GGA-PBEsol run on SnB₂TiO₆ (space group R-3), Ta_{Ti}, 1 out of 4 finished: net magnetic moment of the simulation cell (spin only) = 1 μB, maximum local spin moment = 0.250 μB
r2SCAN+D3(BJ) run on GeS₂ (space group Fdd2), In_{Ge} (site 1 of 2), 1 out of 12 finished: net magnetic moment of the simulation cell (spin only) = 0.997 μB, maximum local spin moment = 0.099 μB
r²SCAN run on GaNbF₆ (space group R-3), neutral Va_{Ga}, 32 atoms/cell (remark: doubtful) finished: net magnetic moment of the simulation cell (spin only) = 1 μB, maximum local spin moment = 0.155 μB
rVV10 run on NiCl₂ (space group P6₃mc), Al_{Ni}, 1 out of 18 finished: net magnetic moment of the simulation cell (spin only) = 33 μB, maximum local spin moment = 1.484 μB
GGA-PBEsol run on RuAgKCl₆ (space group P312), neutral Agᵢ, 27 atoms/cell finished: net magnetic moment of the simulation cell (spin only) = 5 μB, maximum local spin moment = 0.947 μB
r2SCAN+rVV10 run on monoclinic wolframite NbScO₄, Mo_{Sc}, 1 out of 4 finished: net magnetic moment of the simulation cell (spin only) = 3 μB, maximum local spin moment = 1.819 μB
optB88-vdW run on YSiTe₃ (space group P-31m), Sb_{Te}, 1 out of 18 finished: net magnetic moment of the simulation cell (spin only) = 0.999 μB, maximum local spin moment = 0.213 μB
SOGGA run on PbTiO₄ (space group I4₁md), neutral Va_{Ti}, 24 atoms/cell (remark: doubtful: the cell's symmetry or starting geometry may have kept it from a lower structure) finished: net magnetic moment of the simulation cell (spin only) = 4 μB
GGA-PBEsol run on VFeP₂O₈F₂ (space group P-1), neutral Va_{F}, 28 atoms/cell finished: net magnetic moment of the simulation cell (spin only) = 9 μB, maximum local spin moment = 3.983 μB
GGA-PBEsol run on Ga₂Ti₆O (space group Fm-3m), neutral Va_{Ga}, 36 atoms/cell (remark: doubtful: the moment doesn't fit the electron count, so bands are partly filled on this k-mesh) finished: net magnetic moment of the simulation cell (spin only) = 1.619 μB, maximum local spin moment = 0.058 μB
rVV10 run on MoVTe4 (space group P-3m1), neutral Te vacancy (site 2 of 4), 36-atom cell finished: net magnetic moment of the simulation cell (spin only) = 7.916 μB, maximum local spin moment = 1.756 μB
r2SCAN+D3(BJ) run on MgBi2F12 (space group P-1), O substituting for F (site 4 of 6), 1 in 24 finished: net magnetic moment of the simulation cell (spin only) = 1 μB, maximum local spin moment = 0.910 μB
r2SCAN+D4 run on CuNa₅O₂Te (space group P4/mmm), neutral Va_{Na} (14-fold site), 36 atoms/cell (remark: doubtful) finished: net magnetic moment of the simulation cell (spin only) = 0.424 μB, maximum local spin moment = 0.116 μB
GGA-PBEsol run on NiFe₁₅ (space group Pm-3m), neutral Va_{Fe} (site 1 of 4), 32 atoms/cell (remark: doubtful) finished: net magnetic moment of the simulation cell (spin only) = 66.08 μB
r2SCAN+D3(BJ)-ATM run on GaIn₂Se₃ (space group C2/m), neutral Va_{In} (next to 1 In and 3 Se), 36 atoms/cell finished: net magnetic moment of the simulation cell (spin only) = 1 μB, maximum local spin moment = 0.421 μB
vdW-DF2 run on Mg₃BN₃ (space group P6₃/mmc), Cr_{Mg} (4-fold site), 1 out of 18 finished: net magnetic moment of the simulation cell (spin only) = 3.999 μB, maximum local spin moment = 3.309 μB